Simulation summary

PbSi5C6 in P31m by r2SCAN meta-GGA → theoretical band gap 2.33 eV
GaInPAs in P1, tellurium-for-arsenic substitution (Te_As) (site 3 of 3), substitution level 1/6 by DFT (PBEsol) → theoretical gap between filled and empty levels 0.000 eV